compound; symmetry; system; method; result
orthorhombic PtPdAgIn; Pmmm; -; r2SCAN; lowest optical phonon frequency at Γ (imaginary shown as negative) 90.65 cm^-1
trigonal MgCd2S2Te; P3m1; +3% (0001) biaxial strain; r2SCAN; lowest optical phonon frequency at Γ (imaginary shown as negative) 34.72 cm^-1
hexagonal Si3P4; P6_3/m; -; PBEsol; lowest optical phonon frequency at Γ (imaginary shown as negative) -163.5 cm^-1
K2TeBr4I2; C2/m; -; r2SCAN; "lowest optical phonon frequency at Γ (imaginary shown as negative) 26.48 cm^-1; one-third of the trace of the high-frequency dielectric tensor 4.105; orientationally averaged refractive index in the long-wavelength limit 2.026"
tetragonal Al3BN2P2; P-4m2; +1.6% (001) biaxial strain; PBEsol; lowest optical phonon frequency at Γ (imaginary shown as negative) 167.4 cm^-1
tetragonal Ag3RbS2; P-4m2; at 0.5 GPa; r2SCAN; lowest optical phonon frequency at Γ (imaginary shown as negative) -71.82 cm^-1
orthorhombic K3AgO2; Ibam; -; MACE-MPA-0 (machine-learned potential); lowest optical phonon frequency at Γ (imaginary shown as negative) 38.23 cm^-1
Ca2PCl; R-3m; -; PET-OMat-S (machine-learned potential); "lowest optical phonon frequency at Γ (imaginary shown as negative) 79.07 cm^-1; directionally averaged lattice thermal conductivity κL at room temperature 2.070 W/(m K); κ_lat ⊥ c at room temperature 2.452 W/(m K); c-axis lattice thermal conductivity at room temperature 1.306 W/(m K); Tr(κL)/3 at room temperature with zero isotopic mass variance 2.097 W/(m K)"